First-principles data

OsPaFeO6 in C2/c | r2SCAN+U shifted to the HSE06 gap | n(0): 2.45 | optical permittivity ε_opt: 5.99 | n at 589 nm: 2.66 | birefringence in the long-wavelength limit: 0.293 | optical birefringence at 589 nm: 0.359 | direct absorption onset at α = 1 μm⁻¹: 2.74 eV